formula; space group; system; functional; remark; result
Ni₃Al; Pm3̄m; Br interstitial defect (Brᵢ), most favorable site, Br coordination: 6 Ni, host Ni off-lattice, Br reference: Br₂(g); PBEsol on rescaled r2SCAN geometries; "not checked against measurements; run without spin, though r2SCAN would give the crystal moments; the small cell strains the interstitial, raising its energy"; "solution energy (without zero-point energy) 5.06 eV; solution energy (with zero-point energy from r2SCAN) 5.10 eV"
Ge(100)-(2×1), with one OH and one H on each dimer, and every OH on the same side of the row, after replacing 1.6 OH per nm² by Cl; -; reaction OH(surface) + 1/2 Cl2(g) → Cl(surface) + 1/2 O2(g) + 1/2 H2(g), 1.28 nm² cell; RPBE//r2SCAN+rVV10; r2SCAN+rVV10 missed its lab check on metals; mean reaction energy (from zero up to this coverage) 0.86 eV
2×1-reconstructed Ge(001), otherwise H-terminated; -; reaction F* + H* → HF(g) (recombinative desorption) at facing atoms of two dimer rows (Ge-F and Sn-H), surface supercell of 2.56 nm²; r2SCAN+rVV10; a state with two lone dangling bonds may have a lower, spin-polarized form; zero-point correction to the reaction energy (to the separated products) 0.02 eV
clean Ta(110); -; ordered monolayer of the carboxylic acid C13H10O2 (R-COOH → RCOO* + ½ H2, R = biphenyl-4-yl), molecules packed at 4.35 per nm², 2 to a cell; BEEF-vdW on rev-vdW-DF2 geometries; not checked against measurements; work function of the uncoated surface 5.00 eV
amorphous multicomponent oxide with In, Ga and Zn cations in a mole ratio of 3:2:1; -; "In atom (bonded to 6 O; 3.73 Å from the defect) at interstitial H (charge -1; as H on metal; nearest metals Ga at 1.6 Å, Ga at 2.9 Å, In at 3.0 Å, Zn at 3.5 Å and Ga at 3.5 Å)"; LAK on r2SCAN geometries; "such values missed their lab check, which had only other elements; a learned potential made the glass; usually not the lowest form at this charge; the sign means little, as η is near 1"; quadrupole coupling C_Q of ¹¹⁵In 159 MHz
bare, unpassivated (101̄0) GaN; -; C atom (bonded to O and Co) of intact adsorbed CoCp(CO)2, coverage = 1.01/nm2; PBEsol ΔSCF on r2SCAN+rVV10 geometries; "its lab check passed, but had no case like this; less sure, as electrons probably drifted into a level that the hole pulls down"; core-level C 1s binding energy (from the vacuum level of the adsorbate-free surface, calibrated to one measured line) 291.90 eV
(CH₃)₃CNH₂* dissociation to CH₃C(CH₂)(CH₃)NH₂* and H* on the Mo(110) surface with 2.3 preadsorbed EtCp ligands per nm²; -; A = 1.75 nm²; r2SCAN+rVV10//rev-vdW-DF2; the same calculation in rev-vdW-DF2 missed its lab check on clean surfaces' barriers; activation barrier from the adsorbed reactant 0.76 eV
atom of iodine bound to the aluminum-terminated (110) face of Al₃Ti already covered with 5.7 Al(CH₃) units per square nanometer; -; A = 1.4 nm²; optB88-vdW//rev-vdW-DF2; "the same calculation in rev-vdW-DF2 missed its lab check on clean surfaces; the layer has a lower arrangement that the search missed; the search may have missed a lower arrangement of the layer"; "adsorption energy (negative if bound) -2.85 eV; change in adsorption energy from the clean surface (positive if weaker) -0.13 eV"
product complex of the gas-phase reaction Ru(cyclo[CHCHCHCHN])(EtCp) + Si(O)(OSiH3)3 → Ru(cyclo[C(CHCH3)CHCHCHCH])(cyclo[CHCHCHCHN]) + Si(OH)(OSiH3)3; -; "doublet; second reactant: a molecular model of a non-bridging oxygen, which is an Si-O radical; surface modeled: silica"; r2SCAN-D4//ωB97X-D3(BJ); not checked against measurements; enthalpy at 298 K relative to the separated reactants -199.6 kJ/mol
gaseous AsCl2(NEtMe); -; name: dichloro(ethylmethylamino)arsine; G0W0@ωB97X-D3(BJ)//ωB97X-D3(BJ); -; "binding energy of occupied level 1 (counted from the highest, with levels of like energy grouped) 9.4 eV; binding energy of occupied level 2 (counted from the highest, with levels of like energy grouped) 10.3 eV; binding energy of occupied level 3 (counted from the highest, with levels of like energy grouped) 11.1 eV; binding energy of occupied level 4 (counted from the highest, with levels of like energy grouped) 11.6 eV; binding energy of occupied level 5 (counted from the highest, with levels of like energy grouped) 11.8 eV; binding energy of occupied level 6 (counted from the highest, with levels of like energy grouped) 12.6 eV"
4H-SiC; P6₃mc; F–Si complex (Fᵢ–Si_C), at the k site of the C sublattice, magnetization 1 μB (charge state +2) and 0 μB (charge state +1), metastable geometry in charge state +1; DD-r2SCAN; "one charge is never the lowest (negative U); the carrier changes its orbital on the way; such barriers missed their lab check, and real ones can be far lower"; "Marcus capture barrier (electron capture at charge +2) 1.92 eV; Marcus capture barrier (hole capture at charge +1) 0.03 eV"
α-cristobalite SiO2(101) with 4.9 single silanols per nm²; -; "band of the bend of OH bonded to Si (mixed with the Si-O stretch of OH bonded to Si; the 4th highest in wavenumber of 4 such; one mode per cell) at the reacting site after the step O-Ru(C5H5)* + HCOOH → O-Ru(O2CH)* + CpH (earlier: RuCp2 binds at O-H and loses Cp as CpH), 1.6 nm² cell"; rev-vdW-DF2; "such values missed their lab check in r2SCAN+rVV10; the product may have lower forms"; harmonic wavenumber 854 cm-1
bare (0001) face of alpha-phase Al₂O₃; -; reaction Al(OCH3)2* + CH3OH(g) → Al(OCH3)3* + H* (on O) at a top Al atom (originally bonded to 3 O), cell area 1.37 nm²; r2SCAN+rVV10; not checked against measurements; reaction energy of the ligand's uptake -3.39 eV
(2×1)-reconstructed bare diamond(100) surface with unbuckled dimers; -; "Cl atom (in Cl3Si; bonded to Si; one of 3 alike) of reacted SiCl4 (split into Cl3Si (on C) and Cl (on C)), coverage = 0.99/nm2"; HSE06 ΔSCF on r2SCAN+rVV10 geometries; "not checked against measurements; other products may be lower"; core-level Cl 2p3/2 binding-energy shift (relative to Cl bonded to Si in gaseous SiCl4) -1.49 eV
low-density amorphous InGaZnO₄ (5.53 g/cm³); -; hydroxyl's O at interstitial H (charge +1); LAK with a full core hole on r2SCAN geometries; "such values missed their lab check; a learned potential made the glass; some sites aren't minima in HSE06; some sites include a lasting rearrangement of the glass"; "shift of the centroid of the O K-edge absorption (relative to the same atom without the defect, mean over the 5 sites where it's bonded to 2 In and 1 Zn) 0.94 eV; shift of the centroid of the O K-edge absorption (relative to the same atom without the defect, mean over the 3 sites where it's bonded to 3 In) 1.15 eV; shift of the centroid of the O K-edge absorption (relative to the same atom without the defect, mean over the 4 sites where it's bonded to 1 In and 1 Ga) 0.92 eV; shift of the centroid of the O K-edge absorption (relative to the same atom without the defect, mean over the 3 sites where it's bonded to 1 In, 1 Ga and 1 Zn) 0.97 eV"
scission of RuH* into Ru* and H* on a RuAl(110) surface exposing both Al and Ru; -; -; harmonic transition-state theory on RPBE//rev-vdW-DF2; -; "log10 of the forward rate constant in s⁻¹ (200 °C) 11.8; log10 of the forward rate constant in s⁻¹ (300 °C) 12.0; log10 of the forward rate constant in s⁻¹ (400 °C) 12.2; log10 of the backward rate constant in s⁻¹ (300 °C, per site at unit coverages) 9.6"